compound	space group	system	theory	remark	result	measured
In2GaAl4P7	Cm	neutral vacancy on the In sublattice (site 1 of 2), 28-atom cell	HSE06	doubtful: the moment doesn't fit the electron count, so bands are partly filled on this k-mesh	computed widest gap near the Fermi level 1.264 eV; computed gap between filled and empty levels 0.000 eV; net spin moment of the cell 2 μB; largest spin moment on one atom 0.433 μB	-
2H delafossite silver aluminum oxide	-	Au on the Ag site, 1 in 8	evGW0@PBEsol	-	computed widest gap near the Fermi level 2.362 eV; computed gap between filled and empty levels 2.362 eV	undoped AgAlO2 (β, cristobalite type): band gap 2.83 eV
Cd2HgZnTe4	Amm2	-	MN15	-	computed widest gap near the Fermi level 1.922 eV; computed gap between filled and empty levels 1.922 eV	-
ordered W0.25Mo0.75S0.25Te1.75	P1	Sb on the Te site (site 7 of 7), 1 in 28	HSE06	-	computed widest gap near the Fermi level 0.915 eV; computed gap between filled and empty levels 0.000 eV	-